First-principles data

According to HSE06 on r²SCAN+rVV10 geometries, a Pca2_1 HfO2 (110) slab in vacuum (8 cation layers) (polar axis along c, 1 O replaced by NH on each surface per 36 Å² cell) (remark: not checked against measurements; sensitive to the arrangement of H; the k-mesh can miss a band edge) has an ionisation energy (mean of both faces) of 6.09 eV, an electron affinity (mean of both faces) of 1.31 eV and a computed band gap (counting any surface states) of 4.78 eV.